{"formula": "Au1 Ge3 La1", "sg": "No. 107", "xc": "DFT (r2SCAN)", "electrons per atom (filled shells, Ge 4s)": 1.5, "band centre from the Fermi level (filled shells, Ge 4s) [eV]": -8.73, "electrons per atom (filled shells, Ge 4p)": 2.7, "band centre from the Fermi level (filled shells, Ge 4p) [eV]": -3.81}